{"compound": "Ruddlesden–Popper Ti3La2K2O10", "method": "r²SCAN", "position of the strongest infrared absorption band [cm^-1]": 43, "integrated intensity of the strongest infrared absorption band [km/mol]": 4630, "total infrared intensity [km/mol]": 22219, "highest polar LO phonon frequency [cm^-1]": 884}
{"compound": "Ga3Na4Ge3O12I sodalite", "method": "r²SCAN", "position of the strongest infrared absorption band [cm^-1]": 789, "integrated intensity of the strongest infrared absorption band [km/mol]": 4539, "total infrared intensity [km/mol]": 10767, "highest polar LO phonon frequency [cm^-1]": 858}
{"compound": "SrN6", "space_group": "No. 70", "method": "r²SCAN", "position of the strongest infrared absorption band [cm^-1]": 2171, "integrated intensity of the strongest infrared absorption band [km/mol]": 2357, "total infrared intensity [km/mol]": 4419, "highest polar LO phonon frequency [cm^-1]": 2247}
{"compound": "Nd3Sb5O12", "space_group": "I-43m", "method": "r²SCAN", "position of the strongest infrared absorption band [cm^-1]": 428, "integrated intensity of the strongest infrared absorption band [km/mol]": 6353, "total infrared intensity [km/mol]": 18122, "highest polar LO phonon frequency [cm^-1]": 694}
{"compound": "Sr2ZrTiO6", "space_group": "I4/m", "method": "r²SCAN", "position of the strongest infrared absorption band [cm^-1]": 183, "integrated intensity of the strongest infrared absorption band [km/mol]": 3985, "total infrared intensity [km/mol]": 16400, "highest polar LO phonon frequency [cm^-1]": 750}
{"compound": "AgSbSe2F6", "space_group": "No. 15", "method": "r²SCAN", "position of the strongest infrared absorption band [cm^-1]": 621, "integrated intensity of the strongest infrared absorption band [km/mol]": 214, "total infrared intensity [km/mol]": 1700, "highest polar LO phonon frequency [cm^-1]": 675}
{"compound": "POF", "space_group": "No. 4", "method": "r2SCAN+rVV10 and r2SCAN", "position of the strongest infrared absorption band [cm^-1]": 751, "integrated intensity of the strongest infrared absorption band [km/mol]": 673, "total infrared intensity [km/mol]": 1892, "highest polar LO phonon frequency [cm^-1]": 1000}
{"compound": "InAsSe3", "space_group": "Cmc21", "method": "r2SCAN+rVV10 and r2SCAN", "position of the strongest infrared absorption band [cm^-1]": 99, "integrated intensity of the strongest infrared absorption band [km/mol]": 415, "total infrared intensity [km/mol]": 1962, "highest polar LO phonon frequency [cm^-1]": 253}
{"compound": "brannerite-type V2ZnO6", "method": "r²SCAN", "position of the strongest infrared absorption band [cm^-1]": 523, "integrated intensity of the strongest infrared absorption band [km/mol]": 4559, "total infrared intensity [km/mol]": 11124, "highest polar LO phonon frequency [cm^-1]": 987}
{"compound": "Sn3Ba4O10", "space_group": "No. 64", "method": "r²SCAN", "position of the strongest infrared absorption band [cm^-1]": 354, "integrated intensity of the strongest infrared absorption band [km/mol]": 940, "total infrared intensity [km/mol]": 11143, "highest polar LO phonon frequency [cm^-1]": 791}
{"compound": "InAl2P3", "space_group": "Cc", "method": "r²SCAN", "position of the strongest infrared absorption band [cm^-1]": 425, "integrated intensity of the strongest infrared absorption band [km/mol]": 499, "total infrared intensity [km/mol]": 2856, "highest polar LO phonon frequency [cm^-1]": 478}
{"compound": "ZnCdMg6O8", "space_group": "No. 123", "method": "r²SCAN", "position of the strongest infrared absorption band [cm^-1]": 304, "integrated intensity of the strongest infrared absorption band [km/mol]": 2543, "total infrared intensity [km/mol]": 9883, "highest polar LO phonon frequency [cm^-1]": 708}
{"compound": "SnSiSe4", "space_group": "No. 112", "method": "r2SCAN+rVV10 and r2SCAN", "position of the strongest infrared absorption band [cm^-1]": 396, "integrated intensity of the strongest infrared absorption band [km/mol]": 537, "total infrared intensity [km/mol]": 1524, "highest polar LO phonon frequency [cm^-1]": 467}
{"compound": "Zr2O(PO4)2", "space_group": "Cmce", "method": "r²SCAN", "position of the strongest infrared absorption band [cm^-1]": 904, "integrated intensity of the strongest infrared absorption band [km/mol]": 2472, "total infrared intensity [km/mol]": 16496, "highest polar LO phonon frequency [cm^-1]": 1288}
{"compound": "MnTeO3", "space_group": "No. 62", "method": "r2SCAN+U and HSE06", "position of the strongest infrared absorption band [cm^-1]": 608, "integrated intensity of the strongest infrared absorption band [km/mol]": 713, "total infrared intensity [km/mol]": 3551, "highest polar LO phonon frequency [cm^-1]": 732}
{"compound": "AsTeS2", "space_group": "No. 1", "method": "r2SCAN+rVV10 and r2SCAN", "position of the strongest infrared absorption band [cm^-1]": 315, "integrated intensity of the strongest infrared absorption band [km/mol]": 230, "total infrared intensity [km/mol]": 606, "highest polar LO phonon frequency [cm^-1]": 376}
{"compound": "GaInNiF6", "space_group": "No. 149", "method": "r2SCAN+U and HSE06", "position of the strongest infrared absorption band [cm^-1]": 378, "integrated intensity of the strongest infrared absorption band [km/mol]": 798, "total infrared intensity [km/mol]": 2108, "highest polar LO phonon frequency [cm^-1]": 523}
{"compound": "Sr2ErRuO6", "space_group": "P21/c", "method": "r2SCAN and HSE06", "position of the strongest infrared absorption band [cm^-1]": 532, "integrated intensity of the strongest infrared absorption band [km/mol]": 2162, "total infrared intensity [km/mol]": 12272, "highest polar LO phonon frequency [cm^-1]": 737}
{"compound": "MnScAlS4", "space_group": "Imma", "method": "r2SCAN and PBEsol+U", "position of the strongest infrared absorption band [cm^-1]": 363, "integrated intensity of the strongest infrared absorption band [km/mol]": 813, "total infrared intensity [km/mol]": 4693, "highest polar LO phonon frequency [cm^-1]": 460}
{"compound": "CaAlO4B", "space_group": "No. 37", "method": "r²SCAN", "position of the strongest infrared absorption band [cm^-1]": 1248, "integrated intensity of the strongest infrared absorption band [km/mol]": 1014, "total infrared intensity [km/mol]": 4937, "highest polar LO phonon frequency [cm^-1]": 1389}
{"compound": "SnGaAgSe4", "space_group": "No. 82", "method": "r2SCAN+rVV10 and r2SCAN", "position of the strongest infrared absorption band [cm^-1]": 230, "integrated intensity of the strongest infrared absorption band [km/mol]": 514, "total infrared intensity [km/mol]": 1095, "highest polar LO phonon frequency [cm^-1]": 264}
{"compound": "WCaSr2N4", "space_group": "No. 31", "method": "r²SCAN", "position of the strongest infrared absorption band [cm^-1]": 646, "integrated intensity of the strongest infrared absorption band [km/mol]": 1879, "total infrared intensity [km/mol]": 7422, "highest polar LO phonon frequency [cm^-1]": 891}
{"compound": "SnGe2F8", "space_group": "No. 12", "method": "r2SCAN+rVV10 and r2SCAN", "position of the strongest infrared absorption band [cm^-1]": 501, "integrated intensity of the strongest infrared absorption band [km/mol]": 686, "total infrared intensity [km/mol]": 3663, "highest polar LO phonon frequency [cm^-1]": 622}
{"compound": "MgCu2O4", "space_group": "No. 88", "method": "r²SCAN", "position of the strongest infrared absorption band [cm^-1]": 674, "integrated intensity of the strongest infrared absorption band [km/mol]": 673, "total infrared intensity [km/mol]": 2651, "highest polar LO phonon frequency [cm^-1]": 708}